crystal & symmetry & functional & result \\
\hline
Mg8Sb & I4/mmm & r²SCAN & Sb 5s electron count per atom (filled states) 1.9; E_F-referenced center of mass of the occupied Sb 5s partial DOS -9.90 eV; Sb 5p electron count per atom (filled states) 4.7; E_F-referenced center of mass of the occupied Sb 5p partial DOS -3.49 eV \\
YAg2SnSe4 & P2/m, monoclinic & r²SCAN & Se 4p electron count per atom (filled states) 4.7; E_F-referenced center of mass of the occupied Se 4p partial DOS -3.03 eV \\